Calculated properties

- sodium indium bromide Na4InBr5 (space group I4/m), (110) facet, 13.5 Å film: N12 (remark: doubtful: it includes the strain energy of another functional's geometry) surface energy 0.16 J m-2
- RbBr2Cl (space group Cm), (010) surface, 10.2 Å film: LDA valence band maximum below the vacuum level 6.47 eV